Calculated properties

rigid-ion Morse (force field) predicts that BaO6SnSrTi (F-43m) (remark: doubtful: the cell and its end members may not have kept one structure) has an E_mix (ref. Ba2TiSnO6 and Sr2TiSnO6, both Fm-3m) of 4.221 meV per atom.

r²SCAN predicts that Ca6O8Ta (Fm-3m) has an electronic DOS in a window of about ±0.4 eV centered on the Fermi energy of 0.312 states/eV per atom.

r²SCAN gives ZrRuIn (Cmcm) a unit cell dimension a of 4.360 Å, a lattice parameter b of 11.86 Å, a c-axis length of 4.429 Å, a mass density of 8.905 g/cm^3, a mean distance to the closest neighbouring atom of 2.753 Å and a shortest interatomic distance of 2.733 Å.

PBEsol+DMFT predicts that a neutral Ni vacancy in Fe2CoNi (P-6m2) (36-atom cell) has a maximum dynamically screened moment of a d shell in the paramagnetic state of 1.528 Bohr magnetons and a max. instantaneous d moment of 2.270 Bohr magnetons.

HSE06 gives BiCaKO5Sr (Imm2) a mean separation ⟨d⟩ between calcium and its 7 closest neighbors of 2.534 Å.

r2SCAN+rVV10 predicts that Te4Tl4Zr (C2/m) has a hole eff. mass (directional harmonic avg.) of 0.489 m_e.

r²SCAN gives Si-site Al (next to 1 Ir, 4 Ni and 4 Pd) in IrNi2PdSi2 (P4mm) (1 in every 8 substituted) a ΔE_sub of 0.4 eV.

r²SCAN predicts that Cu2Ge2U (I4/mmm) has a net spin moment of 0.6 μB/atom. When it is measured, the saturation moment per atom is 0.176 μB.